Computed values

compound & space group & functional & shear modulus [GPa] & Young's modulus [GPa] & measured \\
\hline
BiMoO4 & P21/c & DFT (r2SCAN) & 41 & 105 & - \\
MgHg₂Cd₂Te₅ & I-4m2 & r2SCAN+rVV10 & 13 & 36 & - \\
Y₂SeO₆ & P2₁2₁2₁ & DFT (r2SCAN) & 72 & 186 & - \\
ZnInAsTe & R3m & r2SCAN+rVV10 & 26 & 67 & - \\
La3B2N5 & P21/c & DFT (r2SCAN) & 71 & 180 & - \\
Cu6ZnAl3 & P3m1 & DFT (r2SCAN) & 26 & 73 & - \\
Y₃Co₄ & C2/m & DFT (r2SCAN) & 24 & 65 & - \\
SrPd₆Sn₄ & P-6m2 & r2SCAN+rVV10 & 25 & 71 & - \\
C54 TiSi₂ & - & DFT (r2SCAN) & 123 & 290 & shear modulus = 115 GPa, Young's modulus = 270 GPa (orthorhombic) \\
TeF₄ & P2₁2₁2₁ & r2SCAN+D4 & 10 & 25 & - \\
Ni₄As₃Se₅ & R3 & r2SCAN+rVV10 & 56 & 141 & - \\
AgNiPd₂O₆ & C2/m & DFT (r2SCAN) & 27 & 72 & - \\
Zr₄AuIn₃ & P4/mmm & DFT (r2SCAN) & 53 & 136 & - \\
TbGaO3 & Pnma & DFT (r2SCAN) & 94 & 245 & - \\
CuGa₃As₂Se₂ & P-4m2 & r2SCAN+rVV10 & 38 & 98 & - \\
TaW & Imma & DFT (r2SCAN) & 91 & 244 & - \\